r2SCAN gives As3 Co4 P1 S4 (Cm, monoclinic) an energy of mixing ΔE$_{mix}$ (reference states: CoPS and CoAsS, both in space group Pmn21) of 6.721 meV atom⁻¹.